{"formula": "In4PN3", "sg": "P63mc, hexagonal", "xc": "PBEsol", "mixing enthalpy with respect to P63mc InN and P63mc InP [meV atom⁻¹]": 84.19}